First-principles data

With the RPA on formation and cohesion (on r2SCAN's orbitals), we obtain for LiLaAlGe2 in I-4m2 a formation energy in the random phase approximation of -0.61 eV per atom. With the RPA on formation and cohesion (on r2SCAN's orbitals), we obtain for chalcopyrite lithium indium diselenide in I4̄2d (remark: from fcc In) a formation energy in the random phase approximation of -1.031 eV per atom. Calculations on Sr2O(CN2) in Pnma with the RPA on formation and cohesion (on r2SCAN's orbitals) yield a formation energy in the random phase approximation of -1.52 eV per atom and a cohesive energy E_coh from ACFDT-RPA of 5.22 eV per atom. Calculations on half-Heusler AlLiGe with the RPA on formation and cohesion (on r2SCAN's orbitals) yield a formation energy in the random phase approximation of -0.40 eV per atom and a cohesive energy E_coh from ACFDT-RPA of 3.24 eV per atom.